Calculated properties

1. BiSbS3 in Cc, No. 9: DFT (PBEsol) average distance from the S site to its first coordination shell 2.685 angstrom